Compound & Symmetry & Functional & Result \\
\hline
CoAsS & No. 198 & r2SCAN & magnitude of the As quadrupole coupling constant 193 MHz; highest As NQR frequency 96.6 MHz; V$_{zz}$(S) 6.61 ×10²¹ V/m²; S quadrupolar asymmetry parameter η$_{Q}$ 0.00; magnitude of the S quadrupole coupling constant 11.1 MHz; highest S NQR frequency 5.55 MHz \\
Pd3Cu12Au & P4/mmm & r2SCAN & real permittivity ε′ at 633 nm -12; imaginary permittivity ε″ at 633 nm 15 \\